Computed values

| compound | space group | method | result |
|---|---|---|---|
| YPd3Sb2 | C2/m | r²SCAN | plasma frequency 2.59 eV; rms Fermi velocity 3.92 ×10⁵ m/s; resistivity times mean free path 30.8 ×10⁻¹⁶ Ω m²; lowest plasma frequency 1.80 eV; highest plasma frequency 3.42 eV; resistivity times mean free path along best axis 19.6 ×10⁻¹⁶ Ω m² |
| orthorhombic NiPd3Sn2 | Ibam, No. 72 | r²SCAN | volume 17 Å³ per atom |